Computed values

Crystal  Space group  Functional  Remark  Result
tetragonal ScZrIn  No. 107  HISS  -  calculated electronic band gap 0.00 eV
monoclinic Hg3Se2Te  No. 5  GW (G0W0 from HSE06)  -  calculated electronic band gap 1.13 eV
Co2STe  P-4m2  GGA-PBEsol  doubtful: the cell is unstable against strain in DFT  elastic stiffness coefficient c11 176.8 GPa; elastic stiffness coefficient c12 147.5 GPa; elastic stiffness coefficient c13 93.40 GPa; elastic stiffness coefficient c33 115.2 GPa; elastic stiffness coefficient c44 -50.05 GPa
monoclinic In4NP2As  No. 6  r2SCANh  -  cell volume per atom 23.2 Å^3/atom